wurtzite GaN (P63mc), Ru on Ga's site, charge -1, spin 2, about Cs symmetry, nucleus: Ru with 4 N at 2.13 to 2.16 Å, part of the defect and with the most spin; hybrid DFT (HSE06) (remark: transition-metal guests' couplings missed their lab check; the ground state is unsure; the orbital term is left out, and may be large); principal value of A(¹⁰¹Ru) closest to zero 46.4 MHz; ¹⁰¹Ru HFC principal value Ai (middle in magnitude) 72.6 MHz; principal component of the ruthenium-101 hyperfine interaction with the greatest magnitude 72.9 MHz; core-polarization part of the isotropic ¹⁰¹Ru hyperfine coupling 18.1 MHz